Crystal; Space group; System; Functional; Remark; Change in relaxed work of separation per Al atom (bulk-to-surface segregation energy, negative if embrittling) [eV]; Change in relaxed work of separation ΔW_sep/W_sep,0 relative to the pure crystal [%]
cubic Cu; No. 225; (100) cleavage through a layer of substitutional Al on Cu sites, 3.92 Al per nm² or 1 per 4 primitive cells of the plane, neutral cell, cut between atomic planes 1.79 Å apart; RPBE on rescaled r2SCAN geometries; the same calculation in r2SCAN missed its lab check; 0.05; 1.1